| Formula | System | Method | Remark | Shortest Mo–F bond [Å] | Maximum Mo–F bond length [Å] | Height above the topmost non-hydrogen atom of the adsorbate-free surface [Å] |
|---|---|---|---|---|---|---|
| bare CoSi2(111), ending in a Si-Co-Si trilayer | Mo atom (bonded to 6 F) of intact adsorbed MoF6, coverage 0.91 per nm² | r2SCAN+rVV10 | partly dissociated, with a bond stretched by over 18%; at best metastable, as a reacted form is lower | 1.85 | 2.24 | 2.7 |